Computed values

Within PBE0-D3(BJ), gaseous AsMe2(hmds) (hmds: bis(trimethylsilyl)amido) is found to have a central-atom-to-ligand As-C distance of 1.961 Å, a central-atom-to-ligand As-N distance of 1.877 Å, an IAO charge on the central As of 0.70 e and a Bader charge of the central As atom of 1.11 e.
gaseous AsMe2(NHMe)⁺ (doublet, cation of: dimethyl(methylamino)arsine) was studied in ωB97X-D3(BJ), where its r(As-C) (center to ligand) equals 1.924 Å, its distance between As and N equals 1.784 Å, its C–As–C valence angle equals 109 degrees, its smallest C–As–N bond angle equals 104 degrees and its widest C–As–N angle equals 106 degrees.
gaseous AsEt⁻ (doublet, anion of: ethylarsenic) was studied in ωB97X-D3(BJ), where its r(As-C) (center to ligand) equals 2.004 Å.
Within ωB97X-D3(BJ), gaseous AsPhCl2⁻ (doublet, anion of: dichloro(phenyl)arsine) is found to have a r(As-C) (center to ligand) of 1.966 Å, a r(As-Cl) (center to ligand) of 2.473 Å, a θ(C–As–Cl) of 91 degrees and a Cl–As–Cl valence angle of 178 degrees.